[MS1] half-Heusler YPdSb, -3.6% biaxial strain parallel to (001), zero out-of-plane strain: elastic strain energy = 47.44 meV per atom, average in-plane stress (σxx + σyy)/2 (tensile > 0) = -9.806 GPa
[PET-MAD-S 1.6 (machine-learned potential)] Cs₂PoI₆ (space group I4/m), (001) plane strained biaxially by +1.5%: elastic strain energy = 1.299 meV per atom, average in-plane stress (σxx + σyy)/2 (tensile > 0) = 0.260 GPa
[PBEsol] Zn₂GaPN₄ (space group I-4), (001) plane strained biaxially by +2%: elastic strain energy = 6.271 meV per atom, average in-plane stress (σxx + σyy)/2 (tensile > 0) = 4.652 GPa
[SevenNet-l3i5 (machine-learned potential)] Ta₂CoAl₃ (space group R-3m), under uniaxial strain of +1% in the [11-20] direction: elastic strain energy = 0.839 meV per atom, uniaxial stress (tension positive) = 1.806 GPa
[r²SCAN] TiSiC₂ (space group P-4m2), under uniaxial strain of +2.4% in the [100] direction: elastic strain energy = 6.162 meV per atom, uniaxial stress (tension positive) = 6.931 GPa
[PET-OMat-S (machine-learned potential)] Ni₃In (space group P6₃/mmc), (11-20) plane strained biaxially by +4.5%: elastic strain energy = 37.58 meV per atom, average in-plane stress (σxx + σyy)/2 (tensile > 0) = 9.878 GPa
[PBEsol] AcSBr (space group P4/nmm), under uniaxial strain of +1.2% in the [001] direction: elastic strain energy = 1.030 meV per atom, uniaxial stress (tension positive) = 0.892 GPa
[HSE06] Hf₂GeN (space group P6₃/mmc), (0001) plane strained biaxially by +2.4% (remark: doubtful): elastic strain energy = 13.36 meV per atom
[r²SCAN] In₅AlP₄Sb₂ (space group P3m1), under uniaxial strain of -1.5% in the [1-100] direction: elastic strain energy = 1.214 meV per atom, uniaxial stress (tension positive) = -1.073 GPa
[SCAN] lonsdaleite Si, (11-20) plane strained biaxially by -2%: elastic strain energy = 12.00 meV per atom, average in-plane stress (σxx + σyy)/2 (tensile > 0) = -4.863 GPa
[rVV10] HfMo2O8 (space group P-3m1), -1.2% biaxial strain in the (0001) plane: elastic strain energy = 1.533 meV per atom, average in-plane stress (σxx + σyy)/2 (tensile > 0) = -1.273 GPa
[non-SCC DFTB (tight binding)] cubic BN, under uniaxial strain of -1% in the [001] direction: elastic strain energy = 1.245 meV per atom, uniaxial stress (tension positive) = -6.306 GPa
[r²SCAN] BeZn₄SeTe₄ (space group Imm2), (100) plane strained biaxially by +1%: elastic strain energy = 1.780 meV per atom, average in-plane stress (σxx + σyy)/2 (tensile > 0) = 1.079 GPa
[PBEsol] LaAlSeS (space group Pm), +1.6% biaxial strain parallel to (001), zero out-of-plane strain: elastic strain energy = 5.581 meV per atom, average in-plane stress (σxx + σyy)/2 (tensile > 0) = 2.360 GPa
[SG4] In₂Ga₂AsSb₃ (space group Pmm2), (100) plane strained biaxially by -1%: elastic strain energy = 1.696 meV per atom, average in-plane stress (σxx + σyy)/2 (tensile > 0) = -0.912 GPa
[r²SCAN] CaNiF₆ (space group R-3), under uniaxial strain of +4.5% in the [1-100] direction: elastic strain energy = 1.774 meV per atom, uniaxial stress (tension positive) = 0.996 GPa
[MACE-MPA-0 (machine-learned potential)] ScCo3B2 (space group P6/mmm), +1% uniaxial strain along [11-20]: elastic strain energy = 0.918 meV per atom, uniaxial stress (tension positive) = 2.877 GPa
[optB88-vdW] CsCaP (space group P4/nmm), +1% biaxial strain in the (001) plane, other dimensions held: elastic strain energy = 1.365 meV per atom, average in-plane stress (σxx + σyy)/2 (tensile > 0) = 0.612 GPa
[r²SCAN] Si2SnGe (space group Cc), +1% uniaxial strain along [001]: elastic strain energy = 0.968 meV per atom, uniaxial stress (tension positive) = 1.293 GPa
[PET-OMat-S (machine-learned potential)] Ca₂N₂F (space group C2/c), +2% biaxial strain parallel to (001), zero out-of-plane strain: elastic strain energy = 5.040 meV per atom, average in-plane stress (σxx + σyy)/2 (tensile > 0) = 2.569 GPa
[PBEsol] NaAg3ZrSe4 (space group P-43m), -1% biaxial strain in the (111) plane: elastic strain energy = 0.549 meV per atom, average in-plane stress (σxx + σyy)/2 (tensile > 0) = -0.325 GPa
[AM05] La₄Se₃O₄ (space group Amm2), -2.4% biaxial strain parallel to (010), zero out-of-plane strain: elastic strain energy = 14.48 meV per atom, average in-plane stress (σxx + σyy)/2 (tensile > 0) = -4.788 GPa
[PET-OMAD-S (machine-learned potential)] PbSi₅ (space group C2/m), (001) plane strained biaxially by +1.2%: elastic strain energy = 2.797 meV per atom, average in-plane stress (σxx + σyy)/2 (tensile > 0) = 1.635 GPa
[PET-OMat-S (machine-learned potential)] half-Heusler TiPtGe, under uniaxial strain of +1% in the [001] direction: elastic strain energy = 0.534 meV per atom, uniaxial stress (tension positive) = 0.987 GPa